Relaxed structures from a DFT study of a Ge vacancy near the interface of SiO2 on relaxed Si0.25Ge0.75(001)

They can include metastable forms and reference structures, such as a clean host or a free molecule. Learned potentials proposed many of the starting structures, and made any amorphous part.

A periodic cell (Ge69H4O72Si66, charge -4), relaxed in r2SCAN:
211
Lattice="11.2212 0 0 0 11.2212 0 0.0683 0.5976 30.4881" pbc="T T T"
O 10.645 5.157 0.157
O 3.394 0.126 0.38
O 11.186 0.304 0.385
Ge 6.618 1.206 0.416
Ge 1.699 7.339 0.571
O 5.121 9.446 0.604
Si 4.832 4.909 0.741
Si 6.658 6.53 0.651
Si 10.075 10.393 0.836
Si 9.444 4.341 0.959
Si 0.696 1.584 1.165
Si 5.91 8.499 1.704
Si 2.69 0.487 1.878
Ge 5.717 2.997 1.885
Ge 8.408 0.42 1.95
Ge 2.977 5.805 1.976
Ge 0.157 8.685 1.96
Ge 8.305 5.924 2.23
Ge 9.994 2.412 2.457
Ge 1.413 4.186 3.07
Ge 7.179 9.955 3.248
Ge 4.224 1.671 3.307
Ge 4.446 7.284 3.279
Ge 1.654 10.045 3.338
Ge 9.949 7.287 3.4
Ge 7.108 4.272 3.503
Ge 11.202 0.27 4.481
Ge 5.683 0.143 4.617
Si 8.787 3.018 4.591
Ge 0.198 5.733 4.619
Si 2.857 3.067 4.702
Si 3.051 8.638 4.697
Ge 5.672 5.761 4.785
Si 8.59 8.688 4.77
Ge 7.282 1.552 5.915
Ge 1.488 1.545 5.998
Ge 1.584 7.209 6.017
Si 4.268 4.352 6.114
Si 10.014 4.403 6.071
Ge 7.182 7.209 6.079
Si 4.347 10.011 6.103
Si 10.043 10.035 6.062
Ge 8.599 0.146 7.438
Ge 5.788 2.959 7.392
Ge 2.928 0.184 7.468
Ge 0.14 2.975 7.462
Ge 2.92 5.774 7.489
Ge 8.586 5.765 7.482
Ge 0.135 8.589 7.462
Ge 5.737 8.612 7.477
Ge 4.35 1.59 8.898
Ge 9.921 1.596 8.902
Ge 7.159 4.349 8.902
Ge 1.528 4.356 8.93
Ge 4.305 7.209 8.905
Ge 9.951 7.203 8.938
Ge 1.55 9.973 8.928
Ge 7.168 9.993 8.899
Si 2.954 2.99 10.317
Si 8.551 2.976 10.324
Ge 5.694 5.753 10.303
Si 2.938 8.584 10.338
Si 8.526 8.599 10.313
Ge 0.092 11.378 10.326
Ge 5.728 11.373 10.338
Ge 0.082 5.734 10.352
Ge 1.534 1.61 11.712
Ge 7.156 1.597 11.741
Si 9.887 4.346 11.722
Si 4.288 4.368 11.711
Ge 1.531 7.161 11.712
Ge 7.108 7.198 11.697
Si 4.309 9.963 11.699
Si 9.894 9.964 11.681
Ge 5.709 3.045 13.116
Ge 8.476 5.729 13.1
Ge 11.229 8.527 13.055
Ge 5.65 8.57 13.148
Ge 2.946 11.368 13.076
Ge 8.562 11.362 13.141
Ge 0.079 3.002 13.151
Ge 2.895 5.71 13.163
Ge 1.426 9.948 14.405
Ge 4.363 1.585 14.52
Ge 9.911 1.606 14.613
Ge 9.859 7.096 14.562
Ge 4.184 7.199 14.616
Ge 7.149 9.928 14.564
Ge 1.488 4.34 14.687
Ge 7.034 4.456 14.654
Si 8.434 2.999 15.946
Si 2.664 8.561 15.933
Si 2.904 2.838 15.99
Si 8.539 8.507 15.956
Ge 0.097 11.316 15.974
Ge 5.798 11.38 15.97
Ge 11.252 5.817 16.134
Ge 5.611 5.91 16.113
Ge 3.808 10.354 16.995
Si 2.078 0.83 17.108
Si 10.318 9.476 17.137
Si 7.239 1.56 17.342
Si 4.292 4.253 17.292
Si 0.813 7.82 17.288
Ge 9.891 4.187 17.455
Si 7.055 7.407 17.456
H 10.875 3.143 18.017
O 8.473 0.992 18.34
O 3.342 5.098 18.419
Si 5.546 2.666 18.497
O 7.699 6.282 18.456
H 4.02 10.017 18.473
O 6.51 8.537 18.57
O 9.883 9.962 18.68
O 1.906 0.795 18.79
O 4.441 1.55 19.029
O 1.038 7.677 18.965
Si 8.857 5.462 19.217
Si 9.011 11.118 19.388
O 0.917 5.146 19.559
Si 2.981 1.573 19.71
Si 2.438 4.627 19.665
O 2.38 3.05 19.827
O 9.949 6.531 19.804
O 6.099 3.316 19.893
Si 0.333 6.606 19.946
Si 6.66 9.207 20.025
O 7.685 10.452 20.065
O 9.944 0.609 20.544
O 8.128 4.819 20.552
O 5.2 9.709 20.58
Si 6.646 4.332 20.986
O 3.003 5.17 21.074
O 5.595 5.558 21.15
O 3.146 1.022 21.22
O 7.195 8.145 21.158
O 3.918 7.565 21.435
O 0.685 6.893 21.505
Si 4.174 6.006 21.757
Si 4.397 9.052 21.829
Si 10.504 11.433 22.008
O 10.095 9.88 22.202
O 3.094 9.887 22.278
O 0.889 11.508 22.258
O 6.696 3.529 22.388
Si 2.501 11.399 22.418
Si 6.935 8.145 22.755
O 5.505 8.887 23.034
O 9.763 1.131 23.123
Si 0.368 6.635 23.055
O 6.926 6.616 23.271
O 10.932 5.193 23.423
O 4.054 5.736 23.357
O 10.435 7.649 23.515
Si 9.695 9.056 23.521
O 8.089 8.919 23.576
O 2.987 0.707 23.87
Si 6.398 3.119 23.912
O 1.723 6.844 23.917
O 5.008 2.334 24.134
O 7.54 2.058 24.324
Si 9.122 1.808 24.446
Si 3.071 6.221 24.56
O 9.817 3.233 24.682
Si 7.115 5.945 24.735
O 6.401 4.488 24.792
Si 10.071 4.815 24.752
O 10.206 9.809 24.822
O 8.698 5.667 24.909
Si 3.95 1.427 24.959
O 3.843 7.372 25.395
O 2.701 4.981 25.522
O 9.31 0.849 25.734
O 3.024 2.407 25.85
O 6.458 7.015 25.78
O 4.689 11.609 25.974
O 10.957 5.128 26.055
Si 10.183 10.762 26.1
Si 5.066 7.599 26.442
O 0.486 11.215 26.366
Si 3.102 3.837 26.598
O 5.071 9.169 26.859
O 4.59 4.13 27.137
Si 4.402 10.614 27.253
O 9.606 9.928 27.36
O 2.791 10.515 27.371
Si 10.702 5.074 27.652
Si 1.354 11.137 27.736
O 4.818 6.701 27.756
O 2.172 3.805 27.9
O 9.203 5.613 27.94
O 10.885 3.537 28.182
O 6.758 4.887 28.192
Si 5.174 5.179 28.223
O 1.381 1.395 28.346
O 0.561 6.075 28.325
Si 1.083 2.935 28.734
O 0.613 10.087 28.711
O 4.929 11.165 28.685
Si 10.29 9.571 28.803
Si 7.997 5.52 29.018
O 10.312 8.01 29.175
H 7.219 2.336 29.569
O 7.478 6.947 29.622
O 4.534 4.989 29.677
Si 0.185 6.885 29.707
O 9.49 10.4 29.918
O 8.462 4.531 30.209
O 1.164 3.133 30.328
H 2.668 8.903 30.284
Si 4.939 11.459 30.334

A periodic cell (Ge69H4O72Si66, charge -4), relaxed in r2SCAN:
211
Lattice="11.2212 0 0 0 11.2212 0 0.0683 0.5976 30.4881" pbc="T T T"
O 10.601 5.193 0.245
O 0.442 11.219 0.21
Si 1.902 0.743 0.392
Ge 6.537 1.196 0.425
O 4.943 9.51 0.601
Si 6.622 6.551 0.711
Ge 1.67 7.345 0.67
Si 4.78 4.938 0.781
Si 10.318 10.441 0.797
Si 9.479 4.298 1.098
Si 5.791 8.577 1.693
Ge 8.542 0.499 1.898
Ge 5.649 3.007 1.92
Ge 2.917 5.789 2.066
Ge 0.13 8.693 2.069
Ge 8.254 5.925 2.311
Si 2.15 1.012 2.616
Ge 10.14 2.369 2.795
Ge 1.321 4.129 3.168
Ge 7.194 10.023 3.17
Ge 4.315 7.383 3.313
Ge 4.22 1.747 3.455
Ge 9.876 7.322 3.488
Ge 1.448 10.143 3.534
Ge 6.983 4.329 3.586
Ge 5.706 0.184 4.638
Ge 10.989 0.292 4.685
Si 8.638 3.059 4.684
Ge 0.134 5.77 4.693
Si 2.836 3.142 4.824
Ge 5.543 5.857 4.821
Si 2.925 8.733 4.779
Si 8.486 8.742 4.801
Ge 7.185 1.623 6.03
Ge 1.401 1.614 6.054
Si 9.895 4.462 6.128
Ge 1.482 7.279 6.104
Ge 7.085 7.266 6.115
Si 4.303 10.081 6.127
Si 4.174 4.471 6.23
Si 9.848 10.061 6.227
Ge 2.858 0.239 7.494
Ge 0.042 3.038 7.514
Ge 5.688 3.031 7.463
Ge 8.5 5.834 7.527
Ge 0.029 8.643 7.55
Ge 5.655 8.672 7.532
Ge 8.457 0.209 7.578
Ge 2.818 5.868 7.599
Ge 4.251 1.653 8.943
Ge 7.09 4.403 8.947
Ge 9.857 1.65 8.975
Ge 1.434 4.403 8.99
Ge 9.855 7.242 9.006
Ge 4.233 7.286 8.982
Ge 1.484 10.029 8.964
Ge 7.053 10.041 9
Ge 5.629 5.805 10.346
Ge 0.047 0.21 10.382
Ge 5.618 0.215 10.4
Si 2.87 3.042 10.366
Si 8.486 3.034 10.373
Ge 11.212 5.765 10.408
Si 8.445 8.645 10.373
Si 2.861 8.654 10.398
Si 4.226 4.417 11.742
Ge 1.454 7.196 11.744
Si 9.828 10.012 11.717
Ge 7.088 1.647 11.769
Ge 1.484 1.654 11.781
Si 9.828 4.369 11.789
Ge 7.042 7.231 11.751
Si 4.233 10.02 11.77
Ge 5.648 3.088 13.147
Ge 8.423 5.764 13.138
Ge 11.176 8.575 13.078
Ge 0.03 3.031 13.215
Ge 2.831 5.75 13.188
Ge 5.587 8.605 13.185
Ge 2.888 11.422 13.158
Ge 8.493 11.402 13.163
Ge 1.375 9.978 14.431
Ge 4.334 1.638 14.575
Ge 9.849 1.622 14.634
Ge 9.834 7.126 14.56
Ge 4.129 7.221 14.636
Ge 7.1 9.95 14.571
Ge 1.458 4.37 14.721
Ge 6.993 4.484 14.674
Si 2.635 8.598 15.939
Si 8.511 8.554 15.947
Si 2.875 2.889 16.044
Si 8.401 3.016 15.978
Ge 0.054 11.354 15.977
Ge 5.765 11.389 15.991
Ge 11.243 5.849 16.134
Ge 5.546 5.931 16.135
Ge 3.767 10.384 17.011
Si 2.026 0.865 17.109
Si 10.306 9.514 17.148
Si 0.813 7.845 17.302
Si 7.215 1.55 17.358
Ge 9.884 4.217 17.447
Si 4.265 4.295 17.376
Si 7.04 7.401 17.407
H 10.884 3.178 17.984
O 8.403 0.934 18.373
O 7.713 6.306 18.407
Si 5.54 2.663 18.524
O 3.301 5.065 18.529
O 6.463 8.555 18.463
H 3.958 10.05 18.492
O 9.888 9.954 18.7
O 1.849 0.783 18.785
O 4.363 1.592 18.972
O 1.019 7.687 18.97
Si 8.861 5.491 19.189
Si 8.988 11.081 19.423
O 0.875 5.168 19.646
Si 2.929 1.553 19.706
Si 2.371 4.586 19.757
O 9.926 6.579 19.788
O 2.274 3.006 19.881
O 6.175 3.148 19.947
Si 0.305 6.649 19.981
Si 6.636 9.134 19.959
O 7.696 10.345 20.09
O 8.135 4.813 20.489
O 5.198 9.664 20.53
O 9.923 0.594 20.56
Si 6.703 4.247 20.978
O 7.109 7.953 20.99
O 5.57 5.405 21.064
O 3.194 0.94 21.169
O 2.956 5.08 21.176
O 3.922 7.471 21.256
O 0.624 7.004 21.525
Si 4.194 5.939 21.702
Si 4.394 8.939 21.742
Si 10.555 11.415 22.005
O 3.111 9.787 22.221
O 10.119 9.873 22.201
O 0.95 11.444 22.194
O 6.902 3.489 22.383
Si 2.557 11.314 22.373
Si 6.916 7.923 22.6
O 5.5 8.678 22.927
O 9.914 1.141 23.145
Si 0.458 6.757 23.106
O 6.955 6.412 23.158
O 4.202 5.792 23.311
O 8.103 8.685 23.335
O 11.04 5.326 23.504
Si 9.647 9.052 23.498
O 10.645 7.825 23.711
O 3.092 0.628 23.8
O 1.89 6.929 23.822
Si 6.568 3.018 23.884
O 5.178 2.21 23.956
O 7.699 1.97 24.356
Si 9.302 1.839 24.474
Si 3.184 6.242 24.494
O 9.902 3.314 24.57
Si 7.179 5.853 24.672
Si 4.114 1.359 24.834
O 6.527 4.369 24.792
Si 10.156 4.877 24.794
O 9.674 9.94 24.8
O 8.77 5.712 24.885
O 2.78 4.942 25.341
O 3.912 7.34 25.41
O 3.253 2.4 25.7
O 6.515 6.937 25.677
O 9.654 1.027 25.826
O 4.867 11.563 25.846
O 0.605 10.748 26.07
Si 10.205 10.739 26.064
O 10.964 5.1 26.158
Si 3.199 3.83 26.439
Si 5.179 7.561 26.399
O 5.252 9.139 26.714
O 4.598 4.21 27.13
Si 4.574 10.566 27.123
O 2.956 10.475 27.201
O 9.652 9.987 27.376
Si 1.446 10.948 27.461
O 2.101 3.742 27.577
O 1.233 1.28 27.834
Si 10.726 5.02 27.768
O 4.961 6.738 27.759
O 9.215 5.523 28.056
O 10.935 3.484 28.299
O 6.76 4.828 28.317
Si 5.193 5.205 28.269
O 0.58 6.026 28.437
Si 1.172 2.77 28.471
O 0.755 9.963 28.537
O 5.16 11.056 28.541
Si 10.405 9.57 28.77
Si 8.008 5.456 29.147
O 10.339 8.013 29.16
H 7.021 2.426 29.575
O 4.469 5.073 29.69
O 7.489 6.901 29.708
Si 0.172 6.889 29.784
O 9.693 10.45 29.899
O 1.718 2.715 29.974
O 3.236 0.593 30.092
Si 4.843 11.437 30.152
O 8.475 4.482 30.35
H 2.631 8.913 30.383

A periodic cell (Ge69H4O72Si66, charge -3, net moment 1 μB), relaxed in r2SCAN:
211
Lattice="11.2212 0 0 0 11.2212 0 0.0683 0.5976 30.4881" pbc="T T T"
O 10.643 5.162 0.174
O 3.391 0.131 0.389
O 11.182 0.301 0.401
Ge 6.611 1.21 0.418
Ge 1.693 7.34 0.571
O 5.116 9.455 0.617
Si 4.827 4.914 0.743
Si 6.655 6.535 0.655
Si 10.069 10.39 0.839
Si 9.436 4.349 0.963
Si 0.691 1.587 1.168
Si 5.906 8.505 1.708
Ge 8.397 0.418 1.946
Si 2.686 0.492 1.883
Ge 5.713 3.002 1.889
Ge 2.973 5.811 1.979
Ge 0.151 8.683 1.963
Ge 8.298 5.929 2.239
Ge 9.969 2.409 2.452
Ge 1.414 4.189 3.072
Ge 4.223 1.674 3.312
Ge 4.437 7.29 3.283
Ge 1.642 10.05 3.34
Ge 7.178 9.957 3.254
Ge 9.947 7.289 3.404
Ge 7.099 4.279 3.508
Ge 11.193 0.267 4.494
Ge 5.678 0.143 4.621
Si 8.783 3.024 4.587
Ge 0.193 5.733 4.622
Si 2.856 3.068 4.706
Si 3.042 8.646 4.698
Ge 5.663 5.768 4.787
Si 8.588 8.688 4.775
Ge 7.283 1.548 5.915
Ge 1.485 1.544 6
Ge 1.58 7.21 6.02
Si 4.268 4.352 6.115
Si 10.011 4.401 6.074
Ge 7.176 7.212 6.081
Si 4.339 10.013 6.108
Si 10.041 10.029 6.074
Ge 5.795 2.963 7.39
Ge 8.595 11.366 7.446
Ge 2.925 0.187 7.469
Ge 0.137 2.973 7.465
Ge 2.918 5.771 7.492
Ge 8.579 5.765 7.48
Ge 0.136 8.586 7.471
Ge 5.732 8.614 7.484
Ge 4.354 1.589 8.889
Ge 9.921 1.597 8.906
Ge 7.159 4.349 8.904
Ge 1.527 4.355 8.928
Ge 4.303 7.208 8.909
Ge 9.947 7.194 8.935
Ge 1.55 9.976 8.929
Ge 7.167 9.993 8.904
Si 2.96 2.993 10.308
Si 8.554 2.977 10.325
Ge 5.691 5.755 10.306
Si 2.937 8.586 10.34
Si 8.527 8.597 10.312
Ge 0.093 11.379 10.332
Ge 5.73 11.376 10.337
Ge 0.083 5.727 10.35
Ge 1.543 1.608 11.71
Ge 7.157 1.602 11.739
Si 9.895 4.337 11.727
Si 4.289 4.368 11.711
Ge 1.524 7.159 11.713
Ge 7.109 7.196 11.7
Si 4.316 9.962 11.7
Si 9.889 9.963 11.683
Ge 5.716 3.051 13.119
Ge 8.487 5.731 13.097
Ge 11.234 8.534 13.055
Ge 2.96 11.374 13.079
Ge 8.554 11.358 13.138
Ge 0.088 2.998 13.157
Ge 2.891 5.71 13.162
Ge 5.655 8.572 13.151
Ge 1.442 9.95 14.39
Ge 4.376 1.595 14.525
Ge 9.906 1.595 14.602
Ge 7.052 4.462 14.648
Ge 9.869 7.099 14.552
Ge 4.19 7.188 14.608
Ge 7.146 9.929 14.564
Ge 1.492 4.339 14.69
Si 8.45 2.999 15.947
Si 2.688 8.573 15.915
Ge 0.12 11.325 15.947
Si 2.918 2.853 15.998
Si 8.54 8.52 15.952
Ge 5.807 11.389 15.975
Ge 0.045 5.815 16.128
Ge 5.614 5.903 16.11
Ge 3.82 10.361 16.994
Si 2.087 0.842 17.103
Si 10.335 9.5 17.127
Si 7.25 1.563 17.345
Si 4.3 4.265 17.309
Si 0.846 7.823 17.278
Si 7.065 7.39 17.45
Ge 9.912 4.179 17.459
H 10.909 3.134 17.99
O 8.48 0.971 18.324
O 3.349 5.109 18.425
O 7.728 6.258 18.419
Si 5.554 2.667 18.509
H 4.021 10.012 18.469
O 6.505 8.507 18.555
O 9.903 9.962 18.671
O 1.91 0.791 18.778
O 4.44 1.548 19.011
O 1.033 7.676 18.95
Si 8.868 5.45 19.221
Si 9.014 11.105 19.387
O 0.921 5.149 19.549
Si 2.982 1.571 19.705
Si 2.441 4.629 19.668
O 2.38 3.049 19.798
O 9.954 6.533 19.787
O 6.107 3.297 19.909
Si 0.337 6.607 19.946
Si 6.655 9.184 20.014
O 7.684 10.426 20.036
O 9.935 0.603 20.541
O 8.125 4.819 20.546
O 5.195 9.69 20.557
Si 6.646 4.328 20.997
O 3.002 5.158 21.081
O 5.589 5.549 21.141
O 7.192 8.127 21.146
O 3.147 1.026 21.212
O 3.911 7.557 21.431
O 0.686 6.895 21.5
Si 4.172 6 21.762
Si 4.393 9.045 21.819
Si 10.503 11.435 22.009
O 10.096 9.882 22.2
O 0.89 11.513 22.244
O 3.094 9.89 22.26
O 6.702 3.534 22.4
Si 2.502 11.401 22.413
Si 6.933 8.137 22.748
O 5.505 8.887 23.017
O 9.763 1.135 23.121
Si 0.373 6.637 23.056
O 6.915 6.611 23.269
O 10.936 5.197 23.422
O 4.057 5.73 23.36
O 10.442 7.654 23.512
Si 9.694 9.056 23.519
O 8.089 8.912 23.561
O 2.99 0.707 23.863
Si 6.4 3.118 23.924
O 1.731 6.846 23.909
O 5.009 2.334 24.138
O 7.541 2.056 24.328
Si 9.124 1.811 24.448
Si 3.074 6.221 24.563
O 9.816 3.238 24.677
Si 7.114 5.946 24.738
O 6.403 4.488 24.803
Si 10.071 4.82 24.75
O 10.193 9.81 24.824
O 8.699 5.674 24.901
Si 3.946 1.428 24.96
O 3.847 7.374 25.392
O 2.699 4.986 25.528
O 9.319 0.855 25.736
O 3.017 2.408 25.847
O 6.46 7.019 25.782
O 4.68 11.609 25.979
O 10.952 5.132 26.057
Si 10.181 10.761 26.103
Si 5.066 7.602 26.444
O 0.488 11.202 26.369
Si 3.095 3.836 26.601
O 5.07 9.171 26.866
O 4.581 4.126 27.146
Si 4.398 10.615 27.258
O 9.602 9.929 27.363
O 2.789 10.514 27.388
Si 10.695 5.074 27.653
Si 1.349 11.133 27.743
O 4.815 6.702 27.757
O 2.163 3.802 27.902
O 9.197 5.617 27.945
O 10.874 3.539 28.186
O 6.751 4.887 28.202
Si 5.166 5.18 28.225
O 0.553 6.072 28.334
O 1.366 1.392 28.354
Si 1.071 2.933 28.735
O 0.607 10.085 28.721
O 4.928 11.167 28.692
Si 10.284 9.571 28.805
Si 7.99 5.524 29.02
O 10.303 8.01 29.186
H 7.221 2.347 29.58
O 7.472 6.951 29.629
O 4.527 4.997 29.683
Si 0.176 6.885 29.711
O 9.483 10.399 29.924
O 8.456 4.538 30.216
O 1.15 3.134 30.333
H 2.666 8.909 30.297
Si 4.933 11.462 30.336

A periodic cell (Ge69H4O72Si66, charge +1, net moment 1 μB), relaxed in r2SCAN:
211
Lattice="11.2212 0 0 0 11.2212 0 0.0683 0.5976 30.4881" pbc="T T T"
O 10.695 5.27 0.185
O 3.47 0.047 0.408
Ge 6.656 1.144 0.444
O 11.131 0.39 0.487
Ge 1.746 7.335 0.486
O 5.208 9.344 0.533
Si 4.839 4.841 0.72
Si 6.726 6.402 0.683
Si 10.08 10.38 0.785
Si 9.57 4.363 0.911
Si 0.739 1.662 1.163
Si 5.888 8.416 1.707
Si 2.728 0.475 1.84
Ge 5.725 2.942 1.889
Ge 2.965 5.77 1.927
Ge 0.159 8.643 1.882
Ge 8.35 0.219 1.975
Ge 8.353 5.798 2.335
Ge 9.946 1.862 2.939
Ge 1.428 4.124 2.987
Ge 1.619 10.039 3.242
Ge 4.231 1.64 3.308
Ge 4.348 7.283 3.251
Ge 7.105 9.841 3.272
Ge 9.994 7.26 3.38
Ge 7.045 4.217 3.55
Ge 5.653 0.098 4.64
Ge 0.097 0.27 4.563
Ge 0.193 5.658 4.599
Si 8.657 2.965 4.745
Si 2.883 3.081 4.678
Si 2.974 8.653 4.695
Ge 5.627 5.801 4.77
Si 8.553 8.617 4.753
Ge 7.165 1.522 6.003
Ge 1.514 1.641 6.033
Ge 1.537 7.19 5.994
Si 9.93 10.061 6.018
Si 4.242 4.383 6.108
Si 9.965 4.398 6.083
Ge 7.143 7.198 6.099
Si 4.289 9.999 6.106
Ge 5.722 2.977 7.434
Ge 0.106 8.623 7.423
Ge 8.543 0.149 7.496
Ge 2.895 0.18 7.482
Ge 0.098 2.997 7.501
Ge 2.889 5.79 7.511
Ge 8.546 5.763 7.497
Ge 5.694 8.611 7.497
Ge 4.292 1.609 8.905
Ge 9.905 1.596 8.925
Ge 1.496 4.38 8.938
Ge 7.125 4.35 8.913
Ge 4.277 7.215 8.925
Ge 9.9 7.234 8.901
Ge 1.507 9.982 8.921
Ge 7.115 9.99 8.924
Si 2.916 3.009 10.334
Si 8.527 2.982 10.338
Ge 0.05 5.771 10.344
Ge 5.67 5.763 10.328
Si 2.902 8.598 10.348
Si 8.493 8.607 10.328
Ge 0.078 11.381 10.361
Ge 5.692 11.399 10.35
Ge 1.519 1.623 11.736
Ge 7.129 1.617 11.744
Si 4.26 4.384 11.718
Si 9.87 4.357 11.722
Ge 1.492 7.175 11.719
Ge 7.08 7.206 11.714
Si 4.282 9.982 11.704
Si 9.854 9.975 11.691
Ge 5.695 3.067 13.129
Ge 8.468 5.746 13.107
Ge 11.212 8.554 13.069
Ge 2.944 11.391 13.119
Ge 0.064 3.022 13.171
Ge 2.864 5.725 13.174
Ge 5.626 8.587 13.156
Ge 8.524 11.371 13.15
Ge 1.423 9.966 14.398
Ge 4.371 1.617 14.542
Ge 9.855 7.107 14.546
Ge 9.88 1.611 14.6
Ge 7.04 4.481 14.642
Ge 4.171 7.199 14.609
Ge 7.12 9.936 14.558
Ge 1.468 4.357 14.7
Si 8.516 8.536 15.943
Si 2.684 8.599 15.91
Ge 0.109 11.349 15.939
Si 2.901 2.87 16.005
Si 8.455 3.032 15.953
Ge 5.787 11.388 15.979
Ge 11.255 5.825 16.135
Ge 5.601 5.925 16.115
Ge 3.807 10.374 17.01
Si 2.072 0.86 17.112
Si 10.318 9.527 17.119
Si 7.241 1.582 17.333
Si 4.29 4.289 17.328
Si 0.848 7.846 17.275
Ge 9.916 4.195 17.484
Si 7.066 7.389 17.464
H 10.939 3.141 17.932
O 8.46 0.943 18.264
O 3.348 5.119 18.43
O 7.755 6.246 18.383
Si 5.546 2.672 18.537
O 6.493 8.503 18.538
H 4.02 10.014 18.476
O 9.878 9.961 18.65
O 1.895 0.802 18.77
O 1.021 7.704 18.927
O 4.415 1.562 18.989
Si 8.877 5.469 19.247
Si 8.99 11.108 19.375
O 0.925 5.186 19.532
Si 2.963 1.583 19.713
Si 2.433 4.644 19.684
O 2.363 3.062 19.763
O 9.96 6.562 19.777
O 6.134 3.287 19.911
Si 0.344 6.64 19.953
Si 6.636 9.185 20.01
O 7.648 10.442 19.994
O 9.922 0.615 20.498
O 8.126 4.831 20.546
O 5.171 9.68 20.532
Si 6.649 4.332 21.012
O 3.002 5.158 21.09
O 5.584 5.544 21.11
O 7.197 8.138 21.13
O 3.142 1.038 21.206
O 3.915 7.554 21.441
O 0.718 6.947 21.486
Si 4.182 6 21.769
Si 4.388 9.049 21.819
Si 10.495 11.44 21.975
O 10.082 9.885 22.144
O 3.089 9.897 22.248
O 0.883 11.52 22.213
O 6.704 3.54 22.405
Si 2.491 11.403 22.407
Si 6.943 8.149 22.739
Si 0.417 6.675 23.048
O 5.519 8.91 23.001
O 9.743 1.135 23.077
O 6.904 6.618 23.248
O 10.968 5.231 23.373
O 4.091 5.716 23.363
O 10.501 7.695 23.52
Si 9.717 9.078 23.488
O 8.115 8.901 23.55
O 2.986 0.713 23.854
Si 6.409 3.118 23.933
O 1.778 6.849 23.903
O 5.006 2.354 24.151
O 7.538 2.04 24.327
Si 9.129 1.829 24.404
O 9.806 3.269 24.581
Si 3.105 6.202 24.564
Si 10.086 4.839 24.679
Si 7.142 5.954 24.71
O 6.444 4.491 24.809
O 10.229 9.882 24.762
Si 3.955 1.416 24.947
O 8.732 5.713 24.86
O 3.88 7.328 25.431
O 2.717 4.956 25.515
O 9.387 0.921 25.719
O 6.508 7.013 25.783
O 3.032 2.368 25.878
O 10.97 5.111 26.004
Si 10.231 10.813 26.049
O 4.7 11.582 25.95
Si 5.117 7.578 26.449
O 0.542 11.225 26.363
Si 3.122 3.814 26.583
O 5.101 9.146 26.884
O 4.612 4.108 27.134
Si 4.439 10.598 27.227
O 9.641 9.965 27.306
O 2.836 10.516 27.428
Si 10.72 5.049 27.585
Si 1.393 11.143 27.733
O 4.92 6.68 27.788
O 2.201 3.803 27.905
O 9.224 5.581 27.93
O 10.9 3.531 28.163
Si 5.202 5.141 28.215
O 6.779 4.776 28.289
O 0.563 6.06 28.287
O 1.394 1.383 28.41
Si 1.099 2.937 28.706
Si 10.31 9.604 28.733
O 0.638 10.099 28.722
O 4.994 11.162 28.669
Si 8.047 5.439 29.012
O 10.317 8.041 29.141
Si 0.211 6.933 29.608
H 7.368 2.284 29.66
O 4.534 4.956 29.676
O 7.547 6.85 29.685
O 9.512 10.435 29.868
O 8.602 4.476 30.23
O 1.14 3.18 30.321
H 2.751 8.941 30.315
Si 4.998 11.379 30.295
